Simulation summary

LDA predicts that ZrCu2Ga (P4/mmm) (remark: doubtful: it includes the strain energy of another functional's geometry) has a ΔE<sub>f</sub> of -0.19 eV/atom.

r2SCAN gives rhombohedral Ga<sub>2</sub>AlBAs<sub>4</sub> (R3m) a volume per atom of 20.5 Å³ per atom.